Simulation summary

When gaseous Fe(CO)3(OH2) (name: aquatricarbonyliron) is calculated with ωB97M-V//ωB97X-D3(BJ) (remark: not checked against measurements), the vertical IE is 6.99 eV and the EA_v is 0.26 eV.
When the zirconium-vacancy pair (Zr_Hf–Va_O) in monoclinic HfO2 (P21/c) (O site, CN = 3 (Hf), d_avg = 2.08 Å, M = 1 μB (q = +1), 0 μB (q = 0), metastable at q = 0) is calculated with HSE06 (remark: the host also self-traps holes; such barriers missed their lab check, and real ones can be far lower), the ΔEb for hole capture, q = 0 (classical, from potential energy curves along the configuration coordinate) is 2.44 eV and the Eb (Marcus), hole capture, q = 0 is 2.41 eV.
We ran harmonic transition-state theory on rev-vdW-DF2 on the reaction AlHCl* → AlH* + Cl* on Al/Ni-terminated NiAl(110) (remark: this method missed its lab check on barriers; the saddle has no imaginary mode on a rigid slab) and found that its log10(kf/s⁻¹) at 200 °C is 5.9, its log10(kf/s⁻¹) at 300 °C is 7.0, its log10(kf/s⁻¹) at 400 °C is 7.8 and its log10 of the reverse rate constant in s⁻¹ at 300 °C, per site at unit coverages is 12.2.
When a single Rh adatom on the Rh(110) surface is calculated with transition-state theory on PBEsol (remark: the same calculation in r2SCAN+rVV10 missed its lab check on barriers; functionals disagree on its spin; the prefactor is assumed, and may be tenfold off), the site-exchange rate per path with a top-layer atom, 25 °C is 0.0021 s⁻¹, the site-exchange rate per path with a top-layer atom, 100 °C is 2.0 s⁻¹, the site-exchange rate per path with a top-layer atom, 250 °C is 4900 s⁻¹ and the site-exchange rate per path with a top-layer atom, 400 °C is 380000 s⁻¹.
We ran PBEsol on polar orthorhombic (Pca21) Hf0.5Zr0.5O2 with Tm on 18.8% of the cation sites and compensating vacancies on 4.69% of the O sites (stress-free, one quasi-random Hf13Zr13Tm6O61 cell) (remark: not checked against measurements; the polar phase is strongly distorted) and found that its K_VRH is 206 GPa and its modulus of rigidity (Hill average) is 85 GPa.
When monolayer GeS in the SnS structure (at +4% biaxial strain, in a form with the cell's two metals shifted opposite ways, on the polar form's lattice) is calculated with r²SCAN (remark: not checked against measurements), the total energy with respect to the polar structure is 216.98 meV per 4-atom cell.
We ran RPBE//r2SCAN+rVV10 on the reaction Al(acac)* + F* + Hacac(g) → Al(acac)2* + HF(g) at a top Al atom (originally bonded to 5 F) on α-AlF3(01-12) at its fivefold site (1.92 nm² cell) (remark: not checked against measurements; a state may be metastable) and found that its reaction energy of ligand uptake is 1.92 eV.
When the reaction Si-H* + SiH3Me → Si-SiH2Me* + H2 (SiH3Me = methylsilane) on Si(110), with one H on each top Si atom (1.25 nm² cell, gas at 10 Pa) is calculated with transition-state theory on optB88-vdW//r2SCAN+rVV10 (remark: r2SCAN+rVV10 missed its lab check on sticking probabilities; a lower path may exist), the log10(r_net / s⁻¹) per site at 150 °C, competing reactions neglected is -25.1, the log10(r_net / s⁻¹) per site at 250 °C, competing reactions neglected is -20.0, the log10(r_net / s⁻¹) per site at 350 °C, competing reactions neglected is -16.5 and the log10(r_net / s⁻¹) per site at 450 °C, competing reactions neglected is -13.9.
When the (211) twin boundary in MoSi2 with the C11b structure is calculated with PBEsol + Landauer transport (remark: the same calculation in r2SCAN missed its lab check on pure metals' clean boundaries; sensitive to the cell, as the crystal has few channels), the resistance-area product is 9.53 fΩ m², the average electron reflection coefficient is 55.0 % and the Landauer conductance per unit area is 0.05771 ×10¹⁵ S/m².
We ran RPBE//r2SCAN+rVV10 on the reaction Hthd → C11H19O2* + H* (in which further bonds part too; Hthd = 2,2,6,6-tetramethyl-3,5-heptanedione (enol)) on clean tungsten (110) surface (1.48 nm² surface unit cell) (remark: r2SCAN+rVV10 missed its lab check on barriers) and found that its transition-state energy relative to the adsorbed state is 0.66 eV and its ΔETS (vs. separated reactants) is 0.79 eV.
We ran harmonic transition-state theory on r2SCAN+rVV10//rev-vdW-DF2 on the splitting of surface-bound SiClF into adsorbed SiCl and one fluorine adatom on the silicon-terminated (111) face of C54-structure TiSi2 precovered with 17.6 extra silicon atoms per square nanometer (1.36 nm² surface supercell) (remark: the same calculation in rev-vdW-DF2 missed its lab check on clean surfaces' barriers; the surface itself rearranges; the layer rearranges into a lower form than its reference; an adsorbed state may be short-lived; the layer has a lower arrangement that the search missed; the search may have missed a lower arrangement of the layer) and found that its log10 of the reverse rate constant in s⁻¹ at 300 °C, per site at unit coverages is 5.6.
When the removal of one surface atom as H2O(g) on fluorinated ZrO2(-111) (monoclinic, rearranged, with F) + 3.0 adsorbed HF per nm² (surface unit cell of 1.33 nm²) is calculated with r2SCAN+rVV10 (remark: not checked against measurements; a rebuilt layer, which a real surface needn't reach; an upper bound), the removal energy of the most easily removed site found, with surface species providing any ligands is 1.53 eV.
We ran HSE06 on Cu on Ge's site in diamond-cubic Ge (Fd-3m) (net spin 1 μB at charge 0 and 2 μB at charge -1) (remark: the spin is unsure; such barriers missed their lab check, and real ones can be far lower) and found that its ΔEb for e⁻ capture (Marcus), initial charge state 0 is 2.11 eV and its Eb (Marcus), hole capture, q = -1 is 0.07 eV.
We ran harmonic transition-state theory on RPBE//rev-vdW-DF2 on the reaction C6H6* → CHCHCHCHCHCH* on Mo(110) and found that its log10(kf/s⁻¹) at 200 °C is 1.7, its log10(kf/s⁻¹) at 300 °C is 3.7, its log10(kf/s⁻¹) at 400 °C is 5.0, its log10 of the reverse rate coefficient in s⁻¹ at 300 °C is 2.1 and its log10 of the reactive sticking coefficient at 300 °C is -4.6.
When a Ga atom (with a share of the trapped electrons; neighbours O at 1.85, 1.91 and 1.95 Å; nearest metal Ga at 2.37 Å; 1.92 Å from the defect) at an O vacancy (charge 0; the missing O was bonded to 3 Ga; nearest metals Ga at 1.7 Å, Ga at 1.9 Å, Ga at 2.4 Å, Ga at 2.8 Å and Zn at 3.3 Å) in amorphous InGaZnO4 (cooled at 3 K/ps) is calculated with r²SCAN (remark: a learned potential made the glass), the ns(defect) − ns(no defect) within the same atom's sphere is 0.17.
We ran PBEsol on wz-Al0.67Sc0.33N with a cation-site Lu concentration of 16.7% (zero stress, single Al24Sc16Lu8N48 SQS, monodomain state) (remark: not checked against measurements) and found that its stress-form piezoelectric constant (e33) is 3.48 C/m², its stress-form piezoelectric constant (e31) is -0.89 C/m², its stress-form piezoelectric constant (e15) is -0.17 C/m² and its effective piezoelectric stress coefficient e31,f of a clamped film is -4.38 C/m².
When an N atom (in a molecule with no bond to the surface; bonded to N and C) of intact adsorbed benzotriazole on SiO2 (amorphous, Si-CH3 coverage 4.1 nm⁻²) (adsorption density 0.69 nm⁻²) is calculated with PBEsol ΔSCF on r2SCAN+rVV10 geometries (remark: not checked against measurements; one small patch, and a learned potential made the glass), the core-level N 1s binding-energy shift (relative to N bonded to N and C in gaseous benzotriazole) is -1.32 eV.
We ran harmonic transition-state theory on optB88-vdW//rev-vdW-DF2 on the reaction Ti(CH3CH(CH3)O)4* + H* → Ti(CH3CH(CH3)O)3* + CH3CH(CH3)OH* on N/Ti-terminated TiN(100) (remark: the same calculation in rev-vdW-DF2 missed its lab check on barriers; the saddle is only one stage's, and another may be higher; DFT didn't follow the whole path) and found that its 200 °C forward rate constant per site at unit coverages, log10(k/s⁻¹) is -6.4, its 300 °C forward rate constant per site at unit coverages, log10(k/s⁻¹) is -2.8, its 400 °C forward rate constant per site at unit coverages, log10(k/s⁻¹) is -0.2 and its log10 of the reverse rate constant in s⁻¹ at 300 °C, per site at unit coverages is 10.6.
When the dissociation of an isolated CHF2Br molecule into CHFBr and F⁻ upon capture of a free electron is calculated with CCSD(T)//ωB97X-D3(BJ) (remark: not checked against measurements), the thermodynamic threshold (T = 0 K) is 1.67 eV.
When a free-standing (001) film of 6 cation layers cut from β (C2/m) Ga2O3 (indexed on a 12.2 × 3.0 × 5.8 Å cell, 2×1 cell, with 2 HCl taken up on each face per 37 Å² cell) is calculated with one-shot HSE06 on r2SCAN+rVV10 orbitals and geometries (remark: not checked against measurements), the E_surf (mean of both faces, relative to the crystal and free HCl at 0 K) is -0.4 J/m², the energy relative to the bulk β (C2/m) phase and free HCl at 0 K is -78.1 meV per cation and the reaction energy per HCl taken up by the bare film (negative if exothermic) is -2.151 eV.
We ran LAK on CoLaSi3 (I4mm) (crystal structure from r2SCAN) and found that its ballistic-limit conductance per cross-sectional area, current crossing the (001) plane is 0.373 ×10¹⁵ S/m², its ballistic-limit conductance per cross-sectional area, current crossing the (100) plane is 0.413 ×10¹⁵ S/m², its ballistic-limit conductance per cross-sectional area, current crossing the (110) plane is 0.426 ×10¹⁵ S/m², its ballistic-limit conductance per cross-sectional area, current crossing the (101) plane is 0.419 ×10¹⁵ S/m² and its ballistic-limit conductance per cross-sectional area, current crossing the (111) plane is 0.423 ×10¹⁵ S/m².
When the reaction CH3C(C)C(CH2)CH2* + O* → CH3C(C)C(CH)CH2* + OH* on the Ru(10-15) surface is calculated with r2SCAN+rVV10//rev-vdW-DF2 (remark: the same calculation in rev-vdW-DF2 missed its lab check; a much lower path may exist), the activation barrier with respect to the separately adsorbed reactants is 2.07 eV.
When W_3 cluster supported on a MoS2 monolayer (no reaction with the surface) is calculated with rev-vdW-DF2 (remark: the same calculation in r2SCAN+rVV10 missed its lab check; rests on an intact structure that is metastable against reacting with the surface), the energy of the heaped or upright form less the flat-lying form is -0.37 eV.
When the gas-phase dissociative electron attachment e⁻ + InMe(NMe2) → InMe + NMe2⁻ is calculated with r2SCAN-D4//ωB97X-D3(BJ) (remark: not checked against measurements), the thermodynamic threshold (T = 0 K) is 0.66 eV.